{"compound": "α-cristobalite SiO2(101) surface with 4.9 single silanol groups per nm²", "system": "surface O atom (bonded to H and Si, and to W of the adsorbate; donating an H bond to O; 0.1 Å below the adsorbate-free surface's top heavy atom) beside the adsorbed product of the step O-WCl3(OH)* + H2O → O-WCl2(OH)2* + HCl (earlier: WCl5 binds at O-H and loses Cl as HCl, then H2O replaces the grafted group's Cl with OH, releasing HCl), coverage 0.61 per nm²", "method": "r²SCAN+rVV10", "remark": "the product may have lower forms", "O–H bond length [Å]": 0.97, "O–Si bond length [Å]": 1.68, "length of the O-W bond to the adsorbed species [Å]": 2.34, "H···acceptor distance of the hydrogen bond donated to O [Å]": 2.27}
{"compound": "Si on S's site in free-standing monolayer 1T-PtS2", "method": "hybrid DFT (HSE06)", "remark": "the same atoms are lower as another defect; a hybrid suits the metal reservoir poorly; not checked against measurements", "formation energy when neutral (from diamond-structure Si and α-S) [eV]": 1.39}
{"compound": "gallium substituting for silicon near the interface of amorphous SiO2 on amorphous InGaZnO4", "system": "0.3 Å into the amorphous SiO2 from interface 2, at a site bonded to 4 O", "method": "DFT (r2SCAN)", "remark": "one site in one model; the same calculation in HSE06 missed its lab check", "E(0/-1) − E_V, with E_V of amorphous InGaZnO4 [eV]": 0.09}
{"compound": "PH3 on unpassivated, bare Ag(111)", "system": "coverage 0.87 per nm², intact", "method": "r²SCAN+rVV10", "surface distortion energy [eV]": 0.02, "adsorbate deformation energy [eV]": 0.03, "adsorbate-surface interaction energy E_int at the adsorbed geometry [eV]": -0.66, "nonlocal dispersion contribution to the adsorption energy [eV]": -0.21, "change in zero-point energy upon adsorption [eV]": 0.05, "highest harmonic ν̃ of the adsorbate [cm⁻¹]": 2424}
{"compound": "polar Pca2₁ Hf0.5Zr0.5O2 with cation-site Gd and anion-site F fractions of 12.5% and 6.25% respectively", "system": "stress-free, one quasi-random Hf14Zr14Gd4O60F4 cell, uniform polarization reversal through the tetragonal structure", "method": "DFT (PBEsol)", "remark": "not checked against measurements; the tetragonal structure is distorted", "energy barrier for polarization reversal [meV per formula unit]": 53.5, "energy offset of the reversed-polarization state from the starting state, without dopant migration [meV per formula unit]": 14.3, "switched charge density along c divided by two (P_s) [μC/cm2]": 47.3}
{"compound": "zinc-blende ZnSe", "system": "Al–N complex (Al_Zn–N_Se), charge 0, atom: Al with 1 N at 1.85 Å and 3 Se at 2.48 Å, part of the defect", "method": "DFT (r2SCAN)", "net Bader charge on Al in the ground state [e]": 2.23}
{"compound": "H interstitial near the amorphous La2O3/amorphous SiO2 interface", "system": "4.0 Å into the amorphous La2O3 from interface 1, bonded to 1 O at charge +2, bonded to 2 La at charge -1", "method": "HISS", "remark": "one site in one model; the H stays a proton, with its electrons on the stack's own atoms; a charge may be bound only by the small cell; its depth differs with its charge; the same calculation in HSE06 missed its lab check", "disproportionation energy U_eff for 2 D^q → D^(q+1) + D^(q−1), q = 0 [eV]": -1.80}
{"compound": "amorphous In-Ga-Zn oxide (In:Ga:Zn = 3:2:1)", "system": "O atom (bonded to 2 In and 1 Ga; to 2 In and 2 Ga without the defect; 2.69 Å from the defect) at an O vacancy holding one H (charge -1; as H on metal; the missing O was bonded to 1 In, 1 Ga and 1 Zn; nearest metals Zn at 1.9 Å, Ga at 1.9 Å, In at 2.2 Å, Ga at 3.2 Å and In at 3.7 Å)", "method": "DFT (r2SCAN)", "remark": "not checked against measurements; a learned potential made the glass; metals trap two of the electrons, and in HSE06 such forms are almost never as stable as charge +1; without the cell's charged background, about 0.2 eV higher per unit of positive charge; with the core hole its sign may differ", "initial-state oxygen 1s core-electron binding energy minus its mean value in the film without defects [eV]": -0.52, "initial-state O 1s core-level shift (CLS) from the same atom's binding energy in the pristine structure [eV]": -0.50}